Formula; Case; Method; Remark; Result
out-diffusion of C toward the Al-terminated γ-TiAl(110) surface; indices of the four-atom cell, 1.5 C atoms/nm², from its most stable site 2.15 to 5 Å deep to that up to 2.15 Å deep; BEEF-vdW + harmonic transition-state theory on rescaled rev-vdW-DF2 geometries and vibrations; "not checked against measurements; a whole plane shifted sideways, so it may depend on the slab's size"; "log₁₀ k (T = 200 °C, k in s⁻¹) -11.0; log₁₀ k (T = 300 °C, k in s⁻¹) -6.7; log₁₀ k (T = 400 °C, k in s⁻¹) -3.8"
inward diffusive transport of O at the mixed Si–Ti termination of Ti5Si3(0001); O coverage 4.2 nm⁻² (2 per cell), least strongly bound atom, lowest-energy adsorption site → lowest-energy subsurface site (depth ≤ 2.15 Å), others stay on the surface; RPBE + harmonic transition-state theory on rescaled rev-vdW-DF2 geometries and vibrations; "not checked against measurements; the saddle leads to a state with another adatom moved"; "log₁₀ k (T = 200 °C, k in s⁻¹) -0.1; log₁₀ k (T = 300 °C, k in s⁻¹) 2.2; log₁₀ k (T = 400 °C, k in s⁻¹) 3.7"
inward diffusion of S at the Si-terminated C54-TiSi2(111) surface; axes a < b < c, 1.5 S atoms/nm², from its most stable site on the surface to that up to 2.15 Å deep; rev-vdW-DF2 + harmonic transition-state theory; "not checked against measurements; the clean surface is partly reconstructed; the saddle leads to a state with a displaced host atom"; "log₁₀ k (T = 200 °C, k in s⁻¹) -24.0; log₁₀ k (T = 300 °C, k in s⁻¹) -17.6; log₁₀ k (T = 400 °C, k in s⁻¹) -13.1"
B diffusion from a deeper to a shallower site at Al/Rh-terminated RhAl(110); 1.3 B atoms/nm², from the most stable subsurface site within 2.15 Å of the surface to the most stable surface site; rev-vdW-DF2 + harmonic transition-state theory; "not checked against measurements; run without spin, though it may be magnetic"; "log₁₀ k (T = 200 °C, k in s⁻¹) 10.7; log₁₀ k (T = 300 °C, k in s⁻¹) 11.1; log₁₀ k (T = 400 °C, k in s⁻¹) 11.4"
H diffusion from a deeper to a shallower site at Al/Ru-terminated RuAl(110); 0–2.15 Å → surface step for the most weakly bound of 10.5 H nm⁻² (8/cell), between the most stable sites of each, other adatoms on the surface, no tunneling; r²SCAN+rVV10 + harmonic transition-state theory on rescaled rev-vdW-DF2 geometries and vibrations; "not checked against measurements; the slab may have a lower magnetic state"; "log₁₀ k (T = 200 °C, k in s⁻¹) 12.8; log₁₀ k (T = 300 °C, k in s⁻¹) 12.9; log₁₀ k (T = 400 °C, k in s⁻¹) 13.0"
amorphous Y2O3; reaction Y-O + NH3 → Y-NH2 + H-O of one molecule with one Y-O bond, at one 2.44 Å bond picked as typical, with the attacked Y bonded to 6 O, and the leaving O to 4 Y at angles of 100°, 106° and 142° to the bond; transition-state theory on r²SCAN+rVV10; "not checked against measurements; a learned potential made the glass; other bonds change too; may be several orders of magnitude too high; the search is unsure in glasses with a metal; includes the molecule's move from another atom, where it may react more easily; the attacked bond doesn't fully break; no tunnelling or back reaction"; decadic logarithm of the rate coefficient in s⁻¹ for a molecule in the site neighbouring the bond at 25 °C -10.6
C diffusion toward the surface at the Si-terminated (011) face of RhSi in the MnP-type structure; b<a<c, 1.3 C/nm², from the preferred site 2.15–4.3 Å below the surface up to the preferred site no deeper than 2.15 Å; rev-vdW-DF2 + harmonic transition-state theory; "not checked against measurements; a whole plane shifted sideways, so it may depend on the slab's size"; "log₁₀ k (T = 200 °C, k in s⁻¹) 1.3; log₁₀ k (T = 300 °C, k in s⁻¹) 3.4; log₁₀ k (T = 400 °C, k in s⁻¹) 4.9"
inward diffusive transport of O at the mixed Si–Ti termination of TiSi(210); axes b < c < a, the most weakly bound atom of an adsorbed layer of 10.3 O atoms/nm² (10 per cell), with the others left on the surface, from its most stable site on the surface to that up to 2.15 Å deep; rev-vdW-DF2 + harmonic transition-state theory; not checked against measurements; "log₁₀ k (T = 200 °C, k in s⁻¹) 6.0; log₁₀ k (T = 300 °C, k in s⁻¹) 7.3; log₁₀ k (T = 400 °C, k in s⁻¹) 8.1"
near-surface outward diffusion of atomic O in the Si-terminated ZrSi2(021) slab; axes c < a < b, the most weakly bound atom of an adsorbed layer of 4.9 O atoms/nm² (3 per cell), with the others left on the surface, from its most stable site up to 2.58 Å deep to that on the surface; r²SCAN+rVV10 + harmonic transition-state theory on rescaled rev-vdW-DF2 geometries and vibrations; not checked against measurements; "log₁₀ k (T = 200 °C, k in s⁻¹) 4.2; log₁₀ k (T = 300 °C, k in s⁻¹) 5.7; log₁₀ k (T = 400 °C, k in s⁻¹) 6.8"
hydrogen ingress at the (100) face of molybdenum; most weakly bound H of a 10.1 atoms/nm² adlayer (8 per cell), others left on the surface, from its most stable surface site to the most stable site up to 2.15 Å deep, no tunneling; RPBE + harmonic transition-state theory on rescaled rev-vdW-DF2 geometries and vibrations; "not checked against measurements; the saddle leads to a state with another adatom moved"; "log₁₀ k (T = 200 °C, k in s⁻¹) 3.6; log₁₀ k (T = 300 °C, k in s⁻¹) 5.3; log₁₀ k (T = 400 °C, k in s⁻¹) 6.5"
GeSe2 (amorphous); reaction Se-Se + H2 → Se-H + H-Se of one molecule with one Se-Se bond, chosen typical bond 2.35 Å, attacked Se 1×Se + 1×Ge, leaving Se 1×Se + 1×Ge at 94° to the bond; transition-state theory on r²SCAN+rVV10; "not checked against measurements; a learned potential made the glass; other bonds change too; may be several orders of magnitude too high; no tunnelling or back reaction"; "decadic logarithm of the rate coefficient in s⁻¹ for a molecule in the site neighbouring the bond at 25 °C -17.4; log₁₀ k_eff (effective rate per bond in s⁻¹, equilibrium with 1 bar gas, 25 °C) -20.3"
SrTiO3 (amorphous); reaction Ti-O + H2 → Ti-H + H-O of one molecule with one Ti-O bond, for one 1.79 Å Ti–O bond chosen for a low-energy transition state, attacked Ti bonded to 5 O, leaving O bonded to 1 Ti and 3 Sr at 108°, 119° and 131° to that bond; transition-state theory on r²SCAN+rVV10; "not checked against measurements; a learned potential made the glass; other bonds change too; may be several orders of magnitude too high; the search is unsure in glasses with a metal; reducing the cations instead may be far more favourable; includes the molecule's move from another atom, where it may react more easily; the attacked bond doesn't fully break; no tunnelling or back reaction"; decadic logarithm of the rate coefficient in s⁻¹ for a molecule in the site neighbouring the bond at 25 °C 6.7
amorphous Si4O5N2; reaction Si-N + H2 → Si-H + H-N of one molecule with one Si-N bond, at one 1.8 Å bond picked for a low transition state, with the attacked Si bonded to 3 N and 1 O, and the leaving N to 3 Si at angles of 88° and 129° to the bond; transition-state theory on r²SCAN+rVV10; "not checked against measurements; a learned potential made the glass; may be several orders of magnitude too high; no tunnelling or back reaction"; "decadic logarithm of the rate coefficient in s⁻¹ for a molecule in the site neighbouring the bond at 25 °C -16.1; log₁₀ k_eff (effective rate per bond in s⁻¹, equilibrium with 1 bar gas, 25 °C) -18.4"
MgSiO3 (amorphous); reaction Si-O + H2 → Si-H + H-O of one molecule with one Si-O bond, for cleavage of an individual 1.65 Å Si–O bond chosen for a low-lying transition state, target Si bearing 4 O, departing O shared by 1 Si and 2 Mg at 93° and 113° to that bond; transition-state theory on r²SCAN+rVV10; "not checked against measurements; a learned potential made the glass; other bonds change too; the search is unsure in glasses with a metal; the highest of 2 saddles; rough, as the saddle's unstable mode wasn't resolved; no tunnelling or back reaction"; "decadic logarithm of the rate coefficient in s⁻¹ for a molecule in the site neighbouring the bond at 400 °C 0.4; log₁₀ k_eff (effective rate per bond in s⁻¹, equilibrium with 1 bar gas, 400 °C) -6.8; decadic logarithm of the rate coefficient in s⁻¹ for a molecule in the site neighbouring the bond at 900 °C 5.3; log₁₀ k_eff (effective rate per bond in s⁻¹, equilibrium with 1 bar gas, 900 °C) -1.2"
sulfur ingress at the (110) face of niobium; 1.6 S/nm², most stable site at depth ≤ 2.15 Å → most stable site at 2.15–4.3 Å depth; BEEF-vdW + harmonic transition-state theory on rescaled rev-vdW-DF2 geometries and vibrations; "not checked against measurements; a host atom moved far off its site"; "log₁₀ k (T = 200 °C, k in s⁻¹) -6.9; log₁₀ k (T = 300 °C, k in s⁻¹) -3.5; log₁₀ k (T = 400 °C, k in s⁻¹) -1.1"
SiOCN glass (H atomic fraction 11%, model stoichiometry Si40O40N18C10H14); reaction Si-O + HBr → Si-Br + H-O of one molecule with one Si-O bond, for one representative 1.64 Å Si–O bond, attacked Si coordinated by 2 O and 2 C, leaving O by 2 Si, Si–O–Si angle 120°; transition-state theory on r²SCAN+rVV10; "not checked against measurements; the glass is a bond-switching model; may be several orders of magnitude too high; rough, as the saddle's unstable mode wasn't resolved; a higher saddle may lie on the way; no tunnelling or back reaction"; "decadic logarithm of the rate coefficient in s⁻¹ for a molecule in the site neighbouring the bond at 25 °C -8.5; log₁₀ k_eff (effective rate per bond in s⁻¹, equilibrium with 1 bar gas, 25 °C) -32.2"